r2SCAN+rVV10 predicts that monoclinic La6P3TeS2 in #12 has an ε′(633 nm) of 4.9 and an ε″(633 nm) of 0.99. DFT-r2SCAN gives tetragonal Sc3Rh4Ge in #123 an ε′(633 nm) of -0.10 and an ε″(633 nm) of 13. DFT-r2SCAN gives rhombohedral Ca4MgNb3N8 in #166 an ε′(633 nm) of 8.5 and an ε″(633 nm) of 2.8. r2SCAN+rVV10 predicts that monoclinic Ba6Pt2NBr3 in #12 has an ε′(633 nm) of 5.8 and an ε″(633 nm) of 0.78. DFT-r2SCAN predicts that hexagonal BaPt3In2 in #191 has an ε′(633 nm) of -9.9 and an ε″(633 nm) of 12. DFT-r2SCAN predicts that LaY2Si4 in Immm has an ε′(633 nm) of -0.77 and an ε″(633 nm) of 17. DFT-r2SCAN gives orthorhombic ScMg5 in #65 an ε′(633 nm) of -11 and an ε″(633 nm) of 21. DFT-r2SCAN predicts that tetragonal MoNi4Pt3 in #139 has an ε′(633 nm) of -15 and an ε″(633 nm) of 33. DFT-r2SCAN gives Ca2PdGa2 in C2/m an ε′(633 nm) of -7.9 and an ε″(633 nm) of 14. DFT-r2SCAN predicts that tetragonal Pt2VGa in #123 has an ε′(633 nm) of 7.7 and an ε″(633 nm) of 23. DFT-r2SCAN predicts that orthorhombic CuAg2Al6 in #71 has an ε′(633 nm) of 2.3 and an ε″(633 nm) of 8.2. DFT-r2SCAN gives orthorhombic SrMg5Zn3 in #63 an ε′(633 nm) of -17 and an ε″(633 nm) of 17.